Simulation summary

Formula; Space group; System; Theory; Remark; Result
Al3Cu2; P-3m1, no. 164; -; PBEsol + Boltzmann transport; the same calculation in r2SCAN missed its lab check; "phonon-limited resistivity at 673 K (along a) 16.7 μΩ cm; phonon-limited resistivity at 673 K (along c) 20.7 μΩ cm; phonon-limited resistivity at 673 K (averaged over directions) 17.8 μΩ cm"
D022 Pd3Nb; -; -; RPBE + Boltzmann transport; the same calculation in r2SCAN missed its lab check; "phonon-limited resistivity at 673 K (along a) 28.3 μΩ cm; phonon-limited resistivity at 673 K (along c) 52.7 μΩ cm; phonon-limited resistivity at 673 K (averaged over directions) 33.5 μΩ cm"
Au2InGa2; P63/mmc; -; r2SCAN + Boltzmann transport; this method missed its lab check; "phonon-limited resistivity at 673 K (along a) 21.9 μΩ cm; phonon-limited resistivity at 673 K (along c) 49.1 μΩ cm; phonon-limited resistivity at 673 K (averaged over directions) 26.9 μΩ cm"
RhTi2; I4/mmm, no. 139; -; r2SCAN + Boltzmann transport; this method missed its lab check; "phonon-limited resistivity at 673 K (along a) 20.7 μΩ cm; phonon-limited resistivity at 673 K (along c) 40.6 μΩ cm; phonon-limited resistivity at 673 K (averaged over directions) 24.7 μΩ cm"
Co2ZrSi2; I4/mmm, no. 139; -; RPBE + Boltzmann transport; the same calculation in r2SCAN missed its lab check; "phonon-limited resistivity at 673 K (along a) 49.9 μΩ cm; phonon-limited resistivity at 673 K (along c) 20.6 μΩ cm; phonon-limited resistivity at 673 K (averaged over directions) 33.8 μΩ cm"
Nb2B3; Cmcm, no. 63; -; r2SCAN + Boltzmann transport; this method missed its lab check; "phonon-limited resistivity at 673 K (along a) 32.7 μΩ cm; phonon-limited resistivity at 673 K (along b) 45.6 μΩ cm; phonon-limited resistivity at 673 K (along c) 24.6 μΩ cm; phonon-limited resistivity at 673 K (averaged over directions) 32.2 μΩ cm"
FeB-type TiSi; Pnma; -; r2SCAN + Boltzmann transport; this method missed its lab check; "phonon-limited resistivity at 673 K (along a) 55.0 μΩ cm; phonon-limited resistivity at 673 K (along b) 53.1 μΩ cm; phonon-limited resistivity at 673 K (along c) 53.0 μΩ cm; phonon-limited resistivity at 673 K (averaged over directions) 53.7 μΩ cm"
Ni2CaP2; I4/mmm, no. 139; -; r2SCAN + Boltzmann transport; this method missed its lab check; "phonon-limited resistivity at 673 K (along a) 44.4 μΩ cm; phonon-limited resistivity at 673 K (along c) 23.8 μΩ cm; phonon-limited resistivity at 673 K (averaged over directions) 34.5 μΩ cm"
Ni2B; I4/mcm, no. 140; -; PBEsol + Boltzmann transport; the same calculation in r2SCAN missed its lab check; "phonon-limited resistivity at 673 K (along a) 24.8 μΩ cm; phonon-limited resistivity at 673 K (along c) 15.7 μΩ cm; phonon-limited resistivity at 673 K (averaged over directions) 20.8 μΩ cm"
Cu3Al; Pmmn; with the a axis shorter than b; RPBE + Boltzmann transport; the same calculation in r2SCAN missed its lab check; "phonon-limited resistivity at 673 K (along a) 9.25 μΩ cm; phonon-limited resistivity at 673 K (along b) 13.3 μΩ cm; phonon-limited resistivity at 673 K (along c) 13.3 μΩ cm; phonon-limited resistivity at 673 K (averaged over directions) 11.6 μΩ cm"
Cu2ScSi2; I4/mmm, no. 139; -; RPBE + Boltzmann transport; the same calculation in r2SCAN missed its lab check; "phonon-limited resistivity at 673 K (along a) 25.9 μΩ cm; phonon-limited resistivity at 673 K (along c) 28.5 μΩ cm; phonon-limited resistivity at 673 K (averaged over directions) 26.7 μΩ cm"
Ag2SrSi2; I4/mmm, no. 139; -; RPBE + Boltzmann transport; the same calculation in r2SCAN missed its lab check; "phonon-limited resistivity at 673 K (along a) 33.5 μΩ cm; phonon-limited resistivity at 673 K (along c) 20.1 μΩ cm; phonon-limited resistivity at 673 K (averaged over directions) 27.4 μΩ cm"
NiAs-type BiPt; P6_3/mmc, no. 194; -; RPBE + Boltzmann transport; the same calculation in r2SCAN missed its lab check; "phonon-limited resistivity at 673 K (along a) 25.8 μΩ cm; phonon-limited resistivity at 673 K (along c) 38.1 μΩ cm; phonon-limited resistivity at 673 K (averaged over directions) 28.9 μΩ cm"
Ni3Mg2Si; R-3m, no. 166; -; r2SCAN + Boltzmann transport; this method missed its lab check; "phonon-limited resistivity at 673 K (along a) 56.0 μΩ cm; phonon-limited resistivity at 673 K (along c) 16.1 μΩ cm; phonon-limited resistivity at 673 K (averaged over directions) 30.6 μΩ cm"
Be2Ta3; P4/mbm, no. 127; -; PBEsol + Boltzmann transport; "the same calculation in r2SCAN missed its lab check; the phonons aren't converged; the mean free path is too short for Boltzmann transport to be reliable"; "phonon-limited resistivity at 673 K (along a) 93.6 μΩ cm; phonon-limited resistivity at 673 K (along c) 52.6 μΩ cm; phonon-limited resistivity at 673 K (averaged over directions) 74.3 μΩ cm"
W5Si3; I4/mcm; -; r2SCAN+SOC + Boltzmann transport; "the same calculation in r2SCAN missed its lab check; the mean free path is too short for Boltzmann transport to be reliable"; "phonon-limited resistivity at 673 K (along a) 136 μΩ cm; phonon-limited resistivity at 673 K (along c) 184 μΩ cm; phonon-limited resistivity at 673 K (averaged over directions) 149 μΩ cm"
CrB-type YSi; -; -; r2SCAN + Boltzmann transport; this method missed its lab check; "phonon-limited resistivity at 673 K (along a) 175 μΩ cm; phonon-limited resistivity at 673 K (along b) 91.1 μΩ cm; phonon-limited resistivity at 673 K (along c) 28.5 μΩ cm; phonon-limited resistivity at 673 K (averaged over directions) 57.9 μΩ cm"
CaAg2Ge2; I4/mmm; -; r2SCAN+SOC + Boltzmann transport; the same calculation in r2SCAN missed its lab check; "phonon-limited resistivity at 673 K (along a) 33.3 μΩ cm; phonon-limited resistivity at 673 K (along c) 19.8 μΩ cm; phonon-limited resistivity at 673 K (averaged over directions) 27.2 μΩ cm"
Ag5Sr; P6/mmm, no. 191; -; r2SCAN + Boltzmann transport; this method missed its lab check; "phonon-limited resistivity at 673 K (along a) 23.7 μΩ cm; phonon-limited resistivity at 673 K (along c) 10.6 μΩ cm; phonon-limited resistivity at 673 K (averaged over directions) 16.8 μΩ cm"
PtLi; P-6m2, no. 187; -; RPBE + Boltzmann transport; the same calculation in r2SCAN missed its lab check; "phonon-limited resistivity at 673 K (along a) 8.27 μΩ cm; phonon-limited resistivity at 673 K (along c) 27.5 μΩ cm; phonon-limited resistivity at 673 K (averaged over directions) 10.8 μΩ cm"
L21 AlScPd2; -; -; PBEsol + Boltzmann transport; "the same calculation in r2SCAN missed its lab check; the phonons aren't converged; the lattice has imaginary phonons at 295 K in one or more functionals"; phonon-limited resistivity at 673 K 50.0 μΩ cm
4H-Ag; P6_3/mmc, no. 194; -; r2SCAN + Boltzmann transport; -; "phonon-limited resistivity at 673 K (along a) 4.49 μΩ cm; phonon-limited resistivity at 673 K (along c) 4.32 μΩ cm; phonon-limited resistivity at 673 K (averaged over directions) 4.43 μΩ cm"
ZrSi2-type LuGe2; -; -; r2SCAN + Boltzmann transport; this method missed its lab check; "phonon-limited resistivity at 673 K (along a) 50.8 μΩ cm; phonon-limited resistivity at 673 K (along b) 107 μΩ cm; phonon-limited resistivity at 673 K (along c) 38.3 μΩ cm; phonon-limited resistivity at 673 K (averaged over directions) 54.4 μΩ cm"
D023 ZrAl3; I4/mmm, no. 139; D023 structure; r2SCAN+SOC + Boltzmann transport; the same calculation in r2SCAN missed its lab check; "phonon-limited resistivity at 673 K (along a) 21.5 μΩ cm; phonon-limited resistivity at 673 K (along c) 42.4 μΩ cm; phonon-limited resistivity at 673 K (averaged over directions) 25.7 μΩ cm"
D022 TaAl3; -; D022 structure; PBEsol + Boltzmann transport; the same calculation in r2SCAN missed its lab check; "phonon-limited resistivity at 673 K (along a) 52.2 μΩ cm; phonon-limited resistivity at 673 K (along c) 42.9 μΩ cm; phonon-limited resistivity at 673 K (averaged over directions) 48.7 μΩ cm"
ε1-Cu3Ge; -; with the a axis shorter than b; r2SCAN + Boltzmann transport; this method missed its lab check; "phonon-limited resistivity at 673 K (along a) 14.5 μΩ cm; phonon-limited resistivity at 673 K (along b) 17.6 μΩ cm; phonon-limited resistivity at 673 K (along c) 21.7 μΩ cm; phonon-limited resistivity at 673 K (averaged over directions) 17.4 μΩ cm"
L10 PdZn; P4/mmm; -; RPBE + Boltzmann transport; the same calculation in r2SCAN missed its lab check; "phonon-limited resistivity at 673 K (along a) 12.9 μΩ cm; phonon-limited resistivity at 673 K (along c) 6.53 μΩ cm; phonon-limited resistivity at 673 K (averaged over directions) 9.72 μΩ cm"
AlNb2C MAX phase; P6_3/mmc, no. 194; -; PBEsol + Boltzmann transport; the same calculation in r2SCAN missed its lab check; "phonon-limited resistivity at 673 K (along a) 30.1 μΩ cm; phonon-limited resistivity at 673 K (along c) 135 μΩ cm; phonon-limited resistivity at 673 K (averaged over directions) 40.7 μΩ cm"
NiAs-type SnCu; P6_3/mmc, no. 194; -; PBEsol + Boltzmann transport; the same calculation in r2SCAN missed its lab check; "phonon-limited resistivity at 673 K (along a) 11.4 μΩ cm; phonon-limited resistivity at 673 K (along c) 15.4 μΩ cm; phonon-limited resistivity at 673 K (averaged over directions) 12.5 μΩ cm"
In3Ni2; P-3m1, no. 164; -; RPBE + Boltzmann transport; the same calculation in r2SCAN missed its lab check; "phonon-limited resistivity at 673 K (along a) 19.3 μΩ cm; phonon-limited resistivity at 673 K (along c) 28.9 μΩ cm; phonon-limited resistivity at 673 K (averaged over directions) 21.7 μΩ cm"
Ag5Ba; P6/mmm, no. 191; -; PBEsol + Boltzmann transport; the same calculation in r2SCAN missed its lab check; "phonon-limited resistivity at 673 K (along a) 66.5 μΩ cm; phonon-limited resistivity at 673 K (along c) 23.0 μΩ cm; phonon-limited resistivity at 673 K (averaged over directions) 40.8 μΩ cm"
D022-TiGa3; I4/mmm; -; r2SCAN + Boltzmann transport; this method missed its lab check; "phonon-limited resistivity at 673 K (along a) 27.7 μΩ cm; phonon-limited resistivity at 673 K (along c) 30.6 μΩ cm; phonon-limited resistivity at 673 K (averaged over directions) 28.6 μΩ cm"